DFT results

compound & space group & functional & magnetic moment [μB/atom] \\
\hline
LuFe$_{2}$P$_{2}$ & I4/mmm & r²SCAN & 0.00 \\
orthorhombic CdP$_{2}$ & - & GGA-PBE & 0.00 \\
Rb$_{2}$MgSiS$_{4}$ & C2 & r2SCAN+rVV10 & 0.00 \\
Li$_{2}$MnAs & F-43m & GGA-PBE & 0.97 \\